First-principles data

yttrium indium tin selenide YIn$_2$SnSe$_4$ (#10) | r2SCAN+rVV10 | lightness in the CIE L*a*b* color space: 69 | CIELAB red-green coordinate a*: -3 | CIELAB b*: -1 | colour coordinate C* (CIELAB): 3